First-principles data

[DFT (LDA)] Ba2InO6Ru [Fm-3m] (remark: not the ground state): maximum spin magnetic moment on a single atom = 1.833 μ_B
[r2SCAN-L] CdNa2S2Se2Si [Fmm2] (remark: doubtful): harmonic mean of the directional hole effective masses = 1.103 m_e
[DFT-PBEsol] As2BaSc2 [I4/mmm]: atomic volume = 25.7 Å^3/atom
[DFT-r2SCAN] rock-salt MgSe [Fm-3m], +1.2% uniaxial strain along [001]: E_strain = 0.929 meV/atom, applied uniaxial stress (σ > 0 for tension) = 1.218 GPa